Simulation summary

When Nb substituting for Zr in monoclinic zirconia (P21/c, No. 14) (charge 0, spin 1/2, about C1 symmetry, nucleus: Zr with 7 O at 2.05 to 2.28 Å, 3.43 Å from the atom with the most spin) is calculated with HSE06 (remark: hardly checked against measurements for such a metal; the isotropic part lacks core polarization), the axial ⁹¹Zr hyperfine coupling b (A∥ = a + 2b) is -0.59 MHz. We ran r2SCAN on HSE06 geometries on the F-C pair (F_O–C_O) in HfZrO4 (HZO) (Pc, No. 7) (polar orthorhombic phase, Hf and Zr in alternate (001) planes, charge -2, spin 1/2, on the O site with 1 Hf and 2 Zr at a mean 2.11 Å and the O site with 2 Hf and 2 Zr at a mean 2.19 Å, about C1 symmetry, nucleus: Zr with 6 O at 2.11 to 2.43 Å and 1 F at 2.14 Å, with the most spin) (remark: hardly checked against measurements for such a metal; the orbital term is left out, and may be large; the isotropic part lacks core polarization; in a test radical the isotropic part was over 25% off the all-electron value) and found that its axial ⁹¹Zr hyperfine coupling b (A∥ = a + 2b) is -10.2 MHz.